AuCuSb<sub>2</sub> [P-3m1] by DFT-PBE (remark: without LO-TO splitting) => highest-frequency Γ mode without LO–TO splitting 193 1/cm